Computed values

O at the asymmetric 35.4° grain boundary (1 -4 1)/(-11 -4 5) (Σ27) in fcc Cu, putative ground state, 4.92 solutes/nm² / r2SCAN + Landauer transport (remark: this method missed its lab check on pure metals' clean boundaries; the solute changed the boundary's structure; a lower structure may exist) / solute contribution to the specific grain boundary resistance 0.58 fΩ m² / specific resistance 0.746 fΩ m² / average probability of electron reflection 45.8 % / areal Landauer conductance 0.6132 ×10¹⁵ S/m²
Cu at the Σ13 (510)[001] symmetric tilt grain boundary in bcc Mo, interstitial, 3.95 solute atoms per nm² / LAK + Landauer transport (remark: the same calculation in r2SCAN missed its lab check on pure metals' clean boundaries; may not be converged) / solute contribution to the specific grain boundary resistance 0.123 fΩ m² / specific resistance 0.748 fΩ m² / average probability of electron reflection 47.2 % / areal Landauer conductance 0.6308 ×10¹⁵ S/m²
Mo solute at the Σ7(0001) twist GB in hcp Ru, on Ru sites, solute coverage 0.75 atoms/nm² / r2SCAN + Landauer transport (remark: this method missed its lab check on pure metals' clean boundaries; may not be converged) / solute contribution to the specific grain boundary resistance 0.010 fΩ m² / specific resistance 0.637 fΩ m² / average probability of electron reflection 51.8 % / areal Landauer conductance 0.8130 ×10¹⁵ S/m²